DFT results

Crystal; Space group; System; Method; Remark; Result; observed
Mg2Be6Te3Se5; Pm; -; r2SCAN+rVV10; -; cell volume per atom 21.2 Å3/atom; -
actinium rhodium silicide (AcRh₂Si₂); I4/mmm; -; r2SCAN; -; ΔEf -1.04 eV per atom; -
GaBe₂PN₄; I4̄; -; HSE06; -; net magnetization 0.00 μ_B/atom; -
Fe₃GeSi₃; Pmma; -; r2SCAN; -; net magnetization 0.00 μ_B/atom; -
niobium molybdenum cobalt silicide (NbMo₃Co₄Si₄); Cm; -; r2SCAN, harmonic; -; "frequency of the lowest-lying optic mode at the Brillouin-zone centre (r²SCAN, imaginary taken as negative) 143 cm-1; max. phonon frequency at q = 0 (r2SCAN, without NAC) 513 cm-1; minimum r2SCAN phonon frequency at cell-doubling zone-boundary points (negative if imaginary) 87 cm-1; frequency of the most unstable phonon mode from r2SCAN (negative, or 0 if all modes are stable) 0 cm-1; r²SCAN maximum phonon frequency ω_max 513 cm-1; mean phonon wavenumber at the r²SCAN level 261 cm-1"; -
Fe₄B₆O₁₃; I4̄2m; -; r2SCAN+U+rVV10; -; compression modulus 194 GPa; -
iron cobalt germanide (Fe₅Co₄Ge); Cmmm; (131)-oriented surface; r2SCAN; -; surface energy 2.51 J m⁻²; -
intermetallic Pd₅Bi; C2/m; -; r2SCAN; 65% if the elements aren't told apart; area fraction of the dominant facet family in the Wulff shape 31 %; -
Li4CoFe3O8; Pmma; -; r2SCAN; -; compression modulus 142 GPa; -
Sb₂SiO₅; C2/c; -; r2SCAN; -; "crystallographic density Dx 5.21 g/cc; decomposition energy ΔEd (compound minus competing phases) 38 meV atom⁻¹; cohesive energy 4.97 eV per atom"; -
BeAl2Si2O8; I41/acd; -; a fit to the RPA's screening (on r2SCAN's bands); -; reciprocal screening length 1.50 Å⁻¹; -
intermetallic La₂Rh₂In; P4/mbm; (001)-oriented surface; r2SCAN; -; r2SCAN molecular adsorption energy of CH₄ -0.15 eV; -
intermetallic CaMg₂Pt; Pnma; neutral Mg monovacancy, Mg-rich; r2SCAN; -; formation energy E_f 1.51 eV; -
Al₅Gd₃O₁₂ garnet; -; -; HSE06; -; calculated smallest direct band-gap energy Eg,dir 6.00 eV; optical gap 5.87 eV (garnet, UV/vis absorption)
potassium tin selenide (K₄SnSe₄); Pnma; -; r2SCAN; -; cell volume per atom 35.1 Å3/atom; -
francium strontium fluoride (Fr₂SrF₄); Pbam; -; r2SCAN+rVV10; -; ΔEf -3.40 eV per atom; -
intermetallic VCo₂Ru; Cmcm; -; r2SCAN; -; "largest atomic magnetic moment 1.30 Bohr magnetons; magnetization 0.00 T; absolute value of the spin polarization at EF 0.00 %"; -
cubic Laves phase Ir₂La; -; (111)-oriented surface; r2SCAN+rVV10; -; surface energy 2.07 J m⁻²; -
Ti₃B₂₇O₉N₂₅; P1; -; r2SCAN; -; net magnetization 0.00 μ_B/atom; -
titanium iron germanide (Ti₃Fe₅Ge₂); R3̄m; interstitial O atom; r2SCAN; -; "interstitial oxygen binding energy 1.69 eV; relaxation volume Ω_rel of an interstitial oxygen atom 9.3 Å³; O-induced change in net cell magnetic moment (one atom added) 0.00 Bohr magnetons"; -
Y2Si3; Amm2; (111) surface; r2SCAN+rVV10; -; surface energy 1.16 J m⁻²; -
cesium scandium zirconium nitride (CsScZr₂N₄); P6₃/mmc; -; r2SCAN+rVV10; -; cell volume per atom 14.4 Å3/atom; -
platinum bismuth antimonide (Pt₄Bi₃Sb₅); R3; -; PBEsol; -; ΔEf -0.39 eV per atom; -
Zr₄Hf₄RbCsN₁₀; P3̄m1; -; r2SCAN; -; net magnetization 0.00 μ_B/atom; -